Calculated properties

| Formula | Space group | Functional | Result |
|---|---|---|---|
| CoB (cobalt monoboride) | Pnma, #62 | r2SCAN | 58.4 nm reflectivity calculated with time-dependent DFT 36.5 %; 30.4 nm reflectivity calculated with time-dependent DFT 1.58 %; absorption length at 58.4 nm (TDDFT) 5.2 nm; absorption length at 30.4 nm (TDDFT) 20.5 nm |
| AlLi₂BS₄ | I-4, #82 | LDA | 58.4 nm reflectivity calculated with time-dependent DFT 8.9 %; 30.4 nm reflectivity calculated with time-dependent DFT 0.21 %; absorption length at 58.4 nm (TDDFT) 20.1 nm; absorption length at 30.4 nm (TDDFT) 283.6 nm; absorption length ratio L_abs(30.4 nm)/L_abs(58.4 nm) 14.1 |
| AlCs₃Cl₆ | Fm-3m, #225 | LDA | 58.4 nm reflectivity calculated with time-dependent DFT 6.2 %; 30.4 nm reflectivity calculated with time-dependent DFT 0.30 %; absorption length at 58.4 nm (TDDFT) 12.8 nm; absorption length at 30.4 nm (TDDFT) 164.3 nm; absorption length ratio L_abs(30.4 nm)/L_abs(58.4 nm) 12.9 |
| C₉H | C2/m, #12 | r2SCAN | 58.4 nm reflectivity calculated with time-dependent DFT 23.7 %; 30.4 nm reflectivity calculated with time-dependent DFT 1.73 %; absorption length at 58.4 nm (TDDFT) 6.3 nm; absorption length at 30.4 nm (TDDFT) 25.6 nm |
| SiP₂ (silicon diphosphide) | P-42₁m, #113 | LDA | 58.4 nm reflectivity calculated with time-dependent DFT 7.5 %; 30.4 nm reflectivity calculated with time-dependent DFT 0.19 %; absorption length at 58.4 nm (TDDFT) 44.4 nm; absorption length at 30.4 nm (TDDFT) 259.9 nm; absorption length ratio L_abs(30.4 nm)/L_abs(58.4 nm) 5.9 |
| Rh₂Tc | Cmcm, #63 | r2SCAN | 58.4 nm reflectivity calculated with time-dependent DFT 28.5 %; 30.4 nm reflectivity calculated with time-dependent DFT 0.98 %; absorption length at 58.4 nm (TDDFT) 3.8 nm; absorption length at 30.4 nm (TDDFT) 13.9 nm |
| Cs₂SiCl₆ | Fm-3m, #225 | LDA | 58.4 nm reflectivity calculated with time-dependent DFT 10.6 %; 30.4 nm reflectivity calculated with time-dependent DFT 0.36 %; absorption length at 58.4 nm (TDDFT) 11.4 nm; absorption length at 30.4 nm (TDDFT) 162.6 nm; absorption length ratio L_abs(30.4 nm)/L_abs(58.4 nm) 14.3 |
| KBr₃ (potassium tribromide) | Pnma, #62 | r2SCAN | 58.4 nm reflectivity calculated with time-dependent DFT 4.9 %; 30.4 nm reflectivity calculated with time-dependent DFT 0.49 %; absorption length at 58.4 nm (TDDFT) 12.9 nm; absorption length at 30.4 nm (TDDFT) 83.6 nm; absorption length ratio L_abs(30.4 nm)/L_abs(58.4 nm) 6.5 |
| AlTc₃MoB₄ | Pmm2, #25 | LDA | 58.4 nm reflectivity calculated with time-dependent DFT 32.6 %; 30.4 nm reflectivity calculated with time-dependent DFT 0.91 %; absorption length at 58.4 nm (TDDFT) 6.1 nm; absorption length at 30.4 nm (TDDFT) 13.4 nm |
| γ-MoC | P-6m2 | LDA | 58.4 nm reflectivity calculated with time-dependent DFT 33.5 %; 30.4 nm reflectivity calculated with time-dependent DFT 2.06 %; absorption length at 58.4 nm (TDDFT) 5.1 nm; absorption length at 30.4 nm (TDDFT) 8.5 nm |
| double perovskite Cs2NaYI6 | Fm-3m | LDA | 58.4 nm reflectivity calculated with time-dependent DFT 3.4 %; 30.4 nm reflectivity calculated with time-dependent DFT 0.12 %; absorption length at 58.4 nm (TDDFT) 17.3 nm; absorption length at 30.4 nm (TDDFT) 123.6 nm; absorption length ratio L_abs(30.4 nm)/L_abs(58.4 nm) 7.1 |
| W2Re5SiB2 | P4/mbm | r2SCAN | 58.4 nm reflectivity calculated with time-dependent DFT 43.9 %; 30.4 nm reflectivity calculated with time-dependent DFT 0.31 %; absorption length at 58.4 nm (TDDFT) 4.9 nm; absorption length at 30.4 nm (TDDFT) 28.1 nm |